We ran HSE06 fit to orders on CuMnO2 (No. 12) (transition: Néel) and found that its T_N^MF (HSE06, energy mapping) is 160 K, its HSE06 Weiss constant from a fit to ordered spin states is -179 K, its HSE06 spin-wave bandwidth from exchange constants fitted to magnetic orderings is 21 meV and its spin-wave speed c from a spin model fitted to HSE06 energies of magnetic orderings is 8.7 km/s.